We ran HSE06 on a complex of P substituting for Si and Mg substituting for Si in alpha-quartz SiO2 (charge 0, spin 1/2, about C1 symmetry, nucleus: P with 4 O at 1.48 to 1.55 Å, part of the defect, 4.16 Å from the atom with the most spin) (remark: HSE06, which gave the structure, may spread the hole too far; the isotropic part lacks core polarization) and found that its ³¹P isotropic hyperfine interaction a_iso is -0.16 MHz and its dipolar ³¹P hyperfine coupling T (A∥ = A_iso + 2T) is 0.38 MHz.

When the gas-phase dissociative electron attachment e⁻ + TiCl4(OMe2) → TiCl4⁻ + Me2O is calculated with r²SCAN-D4//ωB97X-D3(BJ) (remark: not checked against measurements), the thermodynamic threshold (T = 0 K) is -2.06 eV.

When [Zr(H3SiO4)2(OH)2(H2O)3](aq) (pentagonal bipyramidal, singlet, ligand bound by 2 O, protonated at O ×6; ligand, in any protonation state: silicate) is calculated with ωB97M-V/SMD//B3LYP-D4 with no outer waters, the lowest Wiberg bond order from Zr to the ligand's O is 0.61, the highest Wiberg bond order from Zr to the ligand's O is 0.67, the minimum zirconium–hydroxide Wiberg bond index is 0.68, the maximum Zr–OH Wiberg bond index is 0.86, the smallest Zr–O(water) Wiberg bond index (WBI) is 0.26 and the maximum Zr–OH₂ Wiberg bond index is 0.28.

When wz-AlN:Mg,Ta with 16.7% Mg and 8.33% Ta as percentages of all cation sites ((0001) film at -1% biaxial strain, one quasi-random Al36Mg8Ta4N48 cell, single domain) is calculated with r²SCAN+rVV10, the e33 (clamped-ion) is -0.50 C/m2, the piezoelectric tensor component e33, internal-displacement contribution is 2.08 C/m2 and the clamped-ion elastic stiffness constant c33 is 445 GPa.

When gaseous SiClI2 (name: chlorodiiodosilyl radical) is calculated with ωB97M-V//ωB97X-D3(BJ), the I-centred 5p character of the orbital holding the additional electron in the structurally relaxed anion is 39 %, the Si-centred 3p character of the orbital holding the additional electron in the structurally relaxed anion is 26 %, the Si-centred 3s character of the orbital holding the additional electron in the structurally relaxed anion is 25 %, the Cl-centred 3p character of the orbital holding the additional electron in the structurally relaxed anion is 9 % and the rms radius of the added electron's orbital at the anion equilibrium geometry is 2.3 angstrom.

We ran r²SCAN-D4//ωB97X-D3(BJ) on the gas-phase conversion of SnCl4 to Sn(NH2NH)Cl3 via protonolysis by N2H4 with release of HCl (remark: the same calculation in ωB97M-V missed its lab check on activation energies; the saddle lies below the separated products) and found that its activation enthalpy at 298 K relative to the separated reactants on the singlet surface is 32.7 kJ/mol.

We ran B3LYP-D4/C-PCM on the aqueous cleavage of the Si-O bond of Si(OH)3-OAl(OH)3⁻ (a cluster model of a silicate of Al) by acid hydrolysis with H3O⁺ (3 further explicit waters, etchant at 1 mol/L, associative path) (remark: this method missed its lab check; the metal has fewer neighbors than in many solids, so may react far more easily than its film; the metal may hold too few waters; forms with a further bridge, which can be much lower, were left out) and found that its Gibbs free energy increase at 25 °C between the two points that define the ωB97M-V barrier is 102.4 kJ/mol.

When a Ga atom (neighbours O at 1.84, 1.87 and 1.91 Å; H at 1.57 Å; nearest metal Ga at 2.98 Å; 1.57 Å from the defect) at interstitial H (charge -1; as H on metal; nearest metals Ga at 1.6 Å, In at 2.4 Å, Zn at 2.9 Å, Ga at 2.9 Å and Ga at 3.0 Å) in amorphous phase of In-Ga-Zn-O with 1:3:6 cation stoichiometry is calculated with r2SCAN (remark: not checked against measurements; a learned potential made the glass; usually not the lowest form at this charge; without the cell's charged background, about 0.2 eV higher per unit of positive charge; with the core hole its sign may differ), the initial-state Ga 1s binding energy relative to the average for gallium in the defect-free film is 0.33 eV and the initial-state Ga 1s core-level shift (CLS) from the same atom's binding energy in the pristine structure is -0.18 eV.

We ran HSE06 on r²SCAN geometries on an O atom (bonded to 3 In and 1 Ga; 2.41 Å from the defect) at an O vacancy (charge 0; the missing O was bonded to 2 In and 1 Ga; nearest metals In at 1.6 Å, In at 1.8 Å, Ga at 2.8 Å, In at 3.2 Å and In at 3.9 Å) in amorphous In-Ga-Zn oxide (In:Ga:Zn = 4:1:1) (remark: such values missed their lab check; a learned potential made the glass; includes a lasting rearrangement of the glass) and found that its ¹⁷O quadrupolar coupling constant C_Q is 3.61 MHz.

When the aqueous oxidation of the Si-H bond of Si(SiH3)2F-H (a cluster model of silicon) by HO2⁻ (3 further explicit waters, etchant at 1 mol/L, multistep oxidation) is calculated with ωB97M-V/SMD//B3LYP-D4 (remark: this method missed its lab check), the complexation free energy at 25 °C (reactant complex minus separated reactants) is 7.4 kJ/mol, the Gibbs free energy of the intermediate (adduct) relative to the separated reactants at 25 °C is -29.4 kJ/mol and the ΔG(separated reactants → product complex) at 25 °C is -451.0 kJ/mol.

We ran LAK on r²SCAN geometries on an O atom (neighbours Zn at 1.95 Å (which has 4 O), In at 2.02 Å (5 O), In at 2.04 Å (4 O); 2.39 Å from the defect) at an O vacancy (charge +2; the missing O was bonded to 3 In and 1 Zn; nearest metals In at 2.3 Å, Zn at 2.5 Å, In at 2.7 Å, In at 3.2 Å and In at 3.3 Å) in amorphous In-Zn oxide (In:Zn = 1:2) (remark: such values missed their lab check; a learned potential made the glass) and found that its ¹⁷O quadrupolar coupling constant C_Q is 5.06 MHz and its EFG asymmetry parameter η is 0.47.

We ran RPBE on OH/C54-TiSi2(001), clean surface (coverage 0.64 per nm², intact) (remark: the thin slab distorts; the surface is metastable, as it has a lower form) and found that its shortest O(adsorbate)-Ti(surface) bond length is 1.85 angstrom.